Calculated properties

Formula	Space group	Functional	Volume [Å³ per atom]
Ta2Pb	I4/mmm	PBEsol	19